DFT results

When In$_3$ScO$_6$ (R-3) (R-3 ordered phase, 12% dissimilar pairs) is calculated with MACE-MPA-0 (machine-learned potential), the cell volume per atom is 12.9 A^3/atom.